| Formula | Space group | Functional | E_form [eV/atom] |
|---|---|---|---|
| VRh | Cmmm | r2SCAN | -0.44 |